DFT results

| Formula | Symmetry | Case | Functional | Remark | Result |
|---|---|---|---|---|---|
| Rb2CaZnF6 | Fm-3m | neutral fluorine self-interstitial, simulation box of 40 atoms | r2SCAN | - | net magnetic moment of the simulation cell (spin only) 1 Bohr magnetons; maximum spin magnetic moment on a single atom 0.507 Bohr magnetons |
| Y4TeSe2 | R-3m | - | LDA | - | density of states within about 0.4 eV of the Fermi energy 0.652 states/eV per atom |
| La2AgAl7 | P4mm | lead substitutional on aluminum (site 4 of 5), site fraction 1/28 | r2SCAN | - | lattice parameter a 4.400 angstrom; c-axis lattice parameter 11.08 angstrom; mean dopant-site bond length (CN = 4) 2.793 angstrom; lattice volume change on a per-atom basis 1.555 % |
| Ni2CuAl(100) surface | I4/mmm | film 5.6 angstroms in thickness | HSE06 | - | calculated energy gap 0.0 eV |
| CaCu2P2 | P4/nmm | neutral copper vacancy (4-fold site), simulation box of 30 atoms | r2SCAN | - | avg. 1NN radial relaxation around the defect (+ outward, − inward) 0.026 angstrom; largest atomic shift in the host crystal 0.122 angstrom |
| Fe4Al3Si | P4/mmm | - | r2SCAN | - | density of states within about 0.4 eV of the Fermi energy 0.756 states/eV per atom; spin polarisation near the Fermi level -50.27 %; maximum spin magnetic moment on a single atom 0.956 Bohr magnetons |
| K2TiAs2 | Ibam | niobium substitutional on titanium, site fraction 1/6 | HSE12 | doubtful | calculated widest band gap in the vicinity of the Fermi level 0.638 eV |
| K2RuBr6 | C2/m | neutral bromine vacancy (2-fold site), simulation box of 36 atoms | r2SCAN | - | net magnetic moment of the simulation cell (spin only) 7 Bohr magnetons; maximum spin magnetic moment on a single atom 1.365 Bohr magnetons |
| Mn2FeCoN4 | I-4 | - | r2SCAN | - | density of states within about 0.4 eV of the Fermi energy 0.711 states/eV per atom |
| Heusler ZrCo2Al(110) surface | - | film 6.4 angstroms in thickness | SevenNet-l3i5 (machine-learned potential) | - | surface energy γ 1.7 J m-2 |
| Pt2PdIn4 | - | (10-11) slab, slab thickness of about 7 Å, indexed in the ordered cell, In atoms nearest the surface replaced with Mg | WC | doubtful | density of states within about 0.2 eV of the Fermi energy 0.408 states/eV per atom |
| Ti5In | Cmmm | - | r2SCAN | - | E_form -0.1 eV atom⁻¹ |
| Sc3Au3ZnSn2 | Amm2 | - | PBEsol | doubtful: the cell and its end members may not have kept one structure | enthalpy of mixing ΔH_mix from the P-62m end members ScAuSn and ScAuZn -40.06 meV/atom |
| HfCoPtIn | R3m | mercury substitutional on indium, site fraction 1/8 | PBEsol | - | density of states within about 0.4 eV of the Fermi energy 0.574 states/eV per atom; net magnetic moment of the simulation cell (spin only) 0.052 Bohr magnetons; maximum spin magnetic moment on a single atom 1.190 Bohr magnetons |
| Ti5Ta3C4 | R3m | scandium substitutional on titanium (site 1 of 3), site fraction 1/20 | r2SCAN | doubtful | energy of substitution 0.4 eV |
| Ge3Te4 | - | (001) slab, approx. thickness 12 Å, S instead of the outermost Te | r2SCAN | doubtful | density of states within about 0.2 eV of the Fermi energy 0.334 states/eV per atom |
| 2H-TaSe2 | - | lanthanum substitutional on tantalum, site fraction 1/8 | vdW-DF-C09 | doubtful: the cells may differ in a second way, such as a distortion that only some of them made, so their differences needn't come from the stated change | density of states within about 0.4 eV of the Fermi energy 0.589 states/eV per atom |
| Fe5Ir | Cmmm | - | OFR2 | - | magnetization M 2.2 μB/atom |
| YbSi3 | I4/mmm | neutral boron at an interstitial site, simulation box of 64 atoms | SG4 | - | density of states within about 0.4 eV of the Fermi energy 0.343 states/eV per atom |
| MgTaRu2 | Fm-3m | - | LAK | - | density of states within about 0.4 eV of the Fermi energy 0.718 states/eV per atom |
| ordered Sn0.375Si0.125Ge0.5 | Pmm2 | indium substitutional on tin (next to 2 Ge and 2 Sn), site fraction 1/12 | r2SCAN | - | density of states within about 0.4 eV of the Fermi energy 0.107 states/eV per atom |
| ZrAuAl2(001) surface | Cmcm | film 13.4 angstroms in thickness | PBEsol | - | surface energy γ 1.8 J m-2 |
| NiCuF6 | R-3 | - | r2SCAN+rVV10 | doubtful | calculated energy gap 0.0 eV |
| Cs2PbCl2At2 | I4/mmm | neutral lead vacancy, simulation box of 35 atoms | r2SCAN+rVV10 | doubtful: the moment doesn't fit the electron count, so bands are partly filled on this k-mesh | net magnetic moment of the simulation cell (spin only) 1.5 Bohr magnetons; maximum spin magnetic moment on a single atom 0.095 Bohr magnetons |
| Nb2AsP | C2 | Ta substituting for Nb (site 5 of 5), 1 in 16 | r2SCAN | - | lattice parameter a 10.74 angstrom; lattice constant b 11.60 angstrom; c-axis lattice parameter 4.808 angstrom; mean dopant-site bond length (CN = 6) 2.577 angstrom; lattice volume change on a per-atom basis -0.089 % |
| Ir4Cu(101) surface | I4/m | film 9.6 angstroms in thickness | vdW-DF-cx | - | WF 4.5 eV |
| Mg2Ga2Al3 | C2/m | - | PBEsol | without LO-TO splitting | top zone-centre optical mode 319 cm^-1 |
| Mg2HgSe3(010) surface | Cc | film 6.4 angstroms in thickness | r2SCAN | - | surface energy γ 0.4 J m-2 |
| In4Ga3Te6Se | P-1 | neutral selenium self-interstitial, simulation box of 28 atoms | r2SCAN | - | density of states within about 0.4 eV of the Fermi energy 0.388 states/eV per atom |
| Y3AsS2(11-20) surface | P-3m1 | film 9.8 angstroms in thickness | LDA | doubtful: it includes the strain energy of another functional's geometry | surface energy γ 1.4 J m-2 |
| BaSrIr2O6 | P3m1 | - | BEEF-vdW | - | V/N 15 Å³ per atom |
| Sr2Pd2Ga | - | (100) film, about 10 Å thick (on the ordered crystal's own axes), with Ba for the outermost Sr | r2SCAN | - | WF 2.1 eV |